Formula; Space group; System; Functional; Remark; S (300 K, doping 1e+18 cm⁻³) [uV/K]; S (300 K, doping 1e+19 cm⁻³) [uV/K]; S (300 K, doping 1e+20 cm⁻³) [uV/K]; S (300 K, doping 1e+21 cm⁻³) [uV/K]
PdSe (palladium monoselenide); P4₂/m; n-type carriers; r²SCAN + SOC; The undoped crystal's own electrons and holes change the coefficient by 10 μV/K or more up to 10²⁰ per cm³ at 300 K, up to 10²⁰ at 600 K and up to 10²⁰ at 900 K, and the second set's often at heavier doping and lower temperature too. Those values, of which some even have their sign reversed, hang on the overlap, and on giving electrons and holes the same relaxation time. r2SCAN can close a real gap. HSE06 gives these bands a gap of 0.29 eV; 9; 4; -39; -34